[TASK on r²SCAN geometries] Te-doped AlN (P63mc, 6.25% of N sites substituted, 3.0×10²¹ cm⁻³), periodically doped with neutral impurities, r2SCAN cell parameters from before doping, excluding SOC (remark: not checked against measurements; the structure may be peculiar to so small a cell): calculated ε̄_p(min) − EV of the in-gap Te p level, minority spin = 0.92 eV, calculated lowest energy of the minority-spin Te p-like state in the forbidden gap, measured from the valence-band maximum = 0.59 eV, calculated highest energy of the minority-spin Te p-like gap state above the top of the valence band = 1.43 eV, percent occupancy of the minority-spin Te p level in the forbidden gap = 100 %, localisation on Te of the minority-spin Te p defect level in the gap = 48 %